CoI2 on Co(0001) / rev-vdW-DF2 / shortest bond from adsorbate Co to surface Co 2.26 Å / shortest bond from adsorbate I to surface Co 2.69 Å / Co-I bond length within the adsorbate 2.60 Å